Calculated properties

Task: estimate the r²SCAN result for Pd4Cu4Au3 (Immm).
Answer: average Pd Bader charge -0.12 e, average Cu Bader charge 0.28 e and average Au Bader charge -0.22 e